Simulation summary

N substituting for O (site 1 of 4) in CdZn6O7 (C2) (14.3% N) was studied in DFT-PBEsol (remark: doubtful: the moment doesn't fit the electron count, so bands are partly filled on this k-mesh), where its total spin magnetic moment of the cell equals 0.877 μ_B and its maximum spin magnetic moment on a single atom equals 0.328 μ_B.

Within PBEsol+D3(BJ), Sb_Se in La2OSe2 (Ibam, orthorhombic) (1 in 12) is found to have a total spin magnetic moment of the cell of 1 μ_B and a maximum spin magnetic moment on a single atom of 0.473 μ_B.

Within PBEsol+SOC, Mo_Ta in Mg2TaN3 (C2/m, monoclinic) (1 in 6) (remark: doubtful: the moment doesn't fit the electron count, so bands are partly filled on this k-mesh) is found to have a total spin magnetic moment of the cell of 0.599 μ_B, a maximum spin magnetic moment on a single atom of 0.359 μ_B and a maximum absolute local orbital moment of 0.040 μ_B.

W_V⁰ (site 2 of 2) in TaWV2S8 (P3m1, trigonal) (36-atom cell) was studied in HSE06+D3(BJ), where its total spin magnetic moment of the cell equals 5.387 μ_B and its maximum spin magnetic moment on a single atom equals 1.168 μ_B.

Within DFT (LDA), a neutral As vacancy (site 4 of 4) in InGa4NAs4 (Cm) (30-atom cell) (remark: doubtful) is found to have a total spin magnetic moment of the cell of 0.000 μ_B and a maximum spin magnetic moment on a single atom of 0.000 μ_B.

Ni_Li (site 1 of 2) in lithium hexafluoroplumbate (R3, rhombohedral) (1 in 8) was studied in PBEsol+U (remark: doubtful: the moment doesn't fit the electron count, so bands are partly filled on this k-mesh), where its total spin magnetic moment of the cell equals 2.21 μ_B and its maximum spin magnetic moment on a single atom equals 1.832 μ_B.

Within r²SCAN+D3(BJ)-ATM, Ca substituting for In in InS (Pnnm) (1 in 16) (remark: doubtful: it relaxed to a cell whose proportions differ from the given one's by over 8%) is found to have a total spin magnetic moment of the cell of 1 μ_B and a maximum spin magnetic moment on a single atom of 0.170 μ_B.

Within DFT (LDA), Ir_Ru in FeSi-type ruthenium monosilicide (P2_13, cubic) (25% Ir) (remark: doubtful) is found to have a total spin magnetic moment of the cell of 0.000 μ_B and a maximum spin magnetic moment on a single atom of 0.000 μ_B.

V_Cu⁰ in CuCoNiO4 (Imma, orthorhombic) (28-atom cell) was studied in DFT-r2SCAN, where its total spin magnetic moment of the cell equals 1 μ_B and its maximum spin magnetic moment on a single atom equals 0.582 μ_B.

Within optB88-vdW, V_Cl⁰ (next to 3 Mn) in MgMn2Cl6 (C2/m, monoclinic) (36-atom cell) (remark: not the ground state) is found to have a total spin magnetic moment of the cell of 39 μ_B and a maximum spin magnetic moment on a single atom of 4.609 μ_B.

V_Hf⁰ (site 1 of 2) in CuInHf2O6 (R3, rhombohedral) (40-atom cell) was studied in DFT-PBEsol (remark: doubtful: a missing or small moment may come from starting with too little spin, or none), where its total spin magnetic moment of the cell equals 0.000 μ_B and its maximum spin magnetic moment on a single atom equals 0.000 μ_B.

Co_Cu in Cu2ZnSnSe2Te2 (Fmm2, orthorhombic) (1 in 8) was studied in HSE03, where its total spin magnetic moment of the cell equals 2.093 μ_B and its maximum spin magnetic moment on a single atom equals 1.975 μ_B.